DFT results

crystal; theory; remark; Δ_dissH(298 K) [kJ/mol]
gas-phase reaction [Bi(OSiMe3)3]2 → 2 Bi(OSiMe3)3; ωB97M(2)//PBE0-D3(BJ); not checked against measurements; 92.8